First-principles data

adsorbate-free AlN(11-20), reaction AlCH3(g) → AlCH3* (adsorption of a growth species), 1.07 nm² cell; r²SCAN+rVV10; shortest bond from the adsorbed Al to the surface's N 1.90 Å; shortest bond from the adsorbed Al to the surface's Al 2.65 Å; shortest bond from the adsorbed C to the surface's Al 2.13 Å
amorphous HfO2 with 6.7 OH per nm², reaction [C2H5O]* + HfCp(NMe2)3 → NMe2* + [C2H5O]Hf(C5H5)(NMe2)2 (HfCp(NMe2)3 = (cyclopentadienyl)tris(dimethylamido)hafnium) at a full inhibitor layer of ethanol (bound by EtOH + OH* → C2H5O* + H2O; 5.9 per nm²), less one molecule per cell,, 1.19 nm² cell; HSE06-D3(BJ)//r²SCAN+rVV10 (remark: not checked against measurements; in the adsorbed product the ligand only bridges to the surface; one patch of a glass that a learned potential made); reaction energy before product desorption, relative to the separated reactants 1.56 eV
bare NiAl(110), Br atom (bonded to Al and 2 Ni of the surface) of adsorbed atomic Br, coverage 1.08 per nm²; r²SCAN on r²SCAN+rVV10 geometries; ground-state Bader charge of Br -0.61 e; Bader charge on core-ionised Br, counting the hole's positive charge -0.09 e; gain in QTAIM electron population of the adsorbate due to the core hole (exaggerates the charge transfer) 0.49
gaseous Nb(SH)5⁻, doublet, anion of: pentakis(sulfanyl)niobium; ωB97X-D3(BJ); zero-point energy 1.294 eV
gas-phase dissociation GeHMe2Cl → GeMe2Cl + H; CCSD(T)//ωB97X-D3(BJ) (remark: not checked against measurements); 0 K bond dissociation energy 3.59 eV
β-Si3N4(0001) with 6.0 F and 6.0 NH per nm², ligand transfer F* + SiCl4 → Cl* + SiFCl3, which hands Cl to a top Si atom (originally bonded to 3 N and 1 F), 1.50 nm² cell; RPBE//r²SCAN+rVV10 (remark: r2SCAN+rVV10 missed its lab check on barriers); activation energy from the adsorbed state 2.94 eV; ΔE_TS (relative to the separated reactants) 3.18 eV; reverse activation barrier relative to the adsorbed products 2.59 eV; highest overall barrier between any state and a later state, with the desorption step counted 3.18 eV
an extra Al atom in amorphous Ti42Si8N50, relaxed from the largest voids, mean over sites; RPBE on r²SCAN geometries (remark: not checked against measurements; a learned potential made the glass); formation energy with μ_Al = E(bulk Al) -0.08 eV
underdense amorphous InGaZnO4 of density 4.75 g/cm³, O atom (bonded to 2 In, 1 Ga and 1 Zn; 3.38 Å from the defect) at interstitial H (charge +1; as a hydroxyl; nearest metals In at 2.6 Å, In at 2.6 Å, In at 3.0 Å, Ga at 3.0 Å and Zn at 3.3 Å); r²SCAN (remark: not checked against measurements; a learned potential made the glass; without the cell's charged background, about 0.2 eV higher per unit of positive charge; with the core hole its sign may differ); O 1s XPS binding energy shift (initial-state approximation) referenced to the mean of all O sites in the defect-free film 0.16 eV; initial-state O 1s core-level binding energy shift relative to the same atom in the defect-free structure 0.41 eV